## Pd2Zn3 (R-3m), Ga dopant on a Zn site (Ga_Zn) (next to 6 Pd and 8 Zn), 1 in 21
PBEsol results
average DOS within approximately ±0.4 eV of the Fermi level: 0.220 states/eV per atom